Sn$_{2}$CSi$_{5}$ [Cm] | PBE | theoretical density 3.932 g/cm^3 | mean nearest-neighbour distance 2.204 Å | unit-cell edge length a 7.829 Å | b 7.846 Å | cell parameter along the c axis 5.366 Å | lattice parameter β (conventional cell) 92.52 deg
ordered NaCl$_{0.5}$Br$_{0.5}$ [R$\bar{3}$m], cell parameters taken from Ag$_{2}$ClBr | LDA | isotropic shear modulus μ (Hill approximation) 19.65 GPa | E$_{Hill}$ 51.09 GPa | C$_{11}$ 67.63 GPa | C$_{12}$ 25.64 GPa | C$_{13}$ 34.89 GPa
Al2B2N3Sb [P3m1], at 20 GPa | PBEsol | unit-cell edge length a 2.993 Å | cell parameter along the c axis 10.33 Å | theoretical density 4.959 g/cm^3 | mean nearest-neighbour distance 1.693 Å | smallest first-neighbour distance of aluminum 1.830 Å | longest Al–X distance (X = first-shell neighbor) 1.847 Å
ordered CdS$_{0.5}$Se$_{0.5}$ [P$\bar{4}$m2], (001) in-plane biaxial strain of +3% | Stillinger-Weber (force field) | lowest q = 0 optical phonon frequency ν$_{opt}$ (minus sign if imaginary) 115.6 1/cm